## Au4Ni3 in I4/mmm, -1.2% strain applied along the [100] axis
PBEsol results
net spin moment: 0.14 μB/atom

## Zn4CoNb5 in P4/mmm, keeping the Hf5CoZn4 lattice
HSE06 results
average DOS within approximately ±0.2 eV of the Fermi level: 0.602 states/eV per atom
spin polarisation in the vicinity of the Fermi level: -3.36 %
max. atomic spin moment m_s: 2.071 Bohr magnetons

## Li5PS4Cl2 in Amm2, -1.5% strain applied along the [010] axis
PET-OMAD-S (machine-learned potential) results
strain-induced change in total energy: 0.470 meV per atom
uniaxial stress (tension positive): -0.574 GPa

## HgCu2SiO4 in Pmn21, -2.25% strain applied along the [010] axis
optB88-vdW results
strain-induced change in total energy: 1.219 meV per atom
uniaxial stress (tension positive): -1.300 GPa

## Sn2Pd2Y in P4/nmm
HSE06 results
average DOS within approximately ±0.2 eV of the Fermi level: 0.400 states/eV per atom

## As2Se3 in P-3m1
rev-vdW-DF2 results
C33: 46.71 GPa
C44: 9.56 GPa
isotropic Poisson ratio (VRH): 0.285
observed: As2Se3 (amorphous): Poisson's ratio 0.29

## PdSBr in C2/m, +1.5% biaxial strain in the (001) plane
r²SCAN+rVV10 results
strain-induced change in total energy: 2.433 meV per atom
mean in-plane normal stress in the tension-positive convention: 1.164 GPa

## CuPt9Cr2 in I4/mmm, I4/mmm-type order, 67% pairs of dissimilar atoms
MACE-MPA-0 (machine-learned potential) results
bulk modulus B_0: 237 GPa

## CoMoTaTi in F-43m
EAM (force field) results
speed of sound (longitudinal, polycrystalline): 4.726 km s⁻¹
isotropic aggregate V_S: 2.204 km s⁻¹
elastic Debye temperature θ_D: 295.5 K

## CdPd2Ba in Pmmn, keeping the BaPd2Ga lattice
HSE06 results
average DOS within approximately ±0.2 eV of the Fermi level: 0.252 states/eV per atom

## ordered Mg0.4Cd0.4Zn0.2S in R3m
MACE-MPA-0 (machine-learned potential) results
E_form: -0.85 eV/atom

## Cu4Hg2SiGeS4Se4 in P1, -0.8% biaxial strain in the (010) plane
r2SCAN results
calculated energy band gap: 0.28 eV

## ordered GaTe0.25Se0.75 in Cm
rev-vdW-DF2 results
cell volume per atom: 26.6 Å³ per atom

## Os4IrCoSi2 in P-4m2
LDA results
average DOS within approximately ±0.2 eV of the Fermi level: 0.616 states/eV per atom
G_VRH: 116.8 GPa
Young's modulus (Voigt–Reuss–Hill average): 315.4 GPa
C11: 439.5 GPa
C12: 335.3 GPa
C13: 275.5 GPa

## AlSc4YN6 in P3m1
r2SCAN results
calculated minimum direct band gap: 1.517 eV

## Ir2PtCoSi4 in Pm
vdW-DF-cx results
cell volume per atom: 13.9 Å³ per atom